Simulation summary

When Hf4 Ir1 Mn3 (#47) is calculated with GGA-PBEsol, the bulk modulus is 187 GPa.